Calculated properties

[GGA-PBEsol] ZrTi2N3 in P-6m2: bulk modulus B = 278 GPa